Calculated properties

tetragonal Sr<sub>2</sub>CaCu<sub>2</sub> [P4/mbm, no. 127] by r²SCAN → bulk modulus 28 GPa
IrZnCa₂O₆ [C2/m] by r²SCAN → bulk modulus 152 GPa
tetragonal AuPb<sub>3</sub> [I-42m, no. 121] by r²SCAN → bulk modulus 54 GPa
orthorhombic Y<sub>2</sub>Fe<sub>2</sub>Rh<sub>2</sub>IrB<sub>4</sub> [Fmmm, no. 69] by r²SCAN → bulk modulus 207 GPa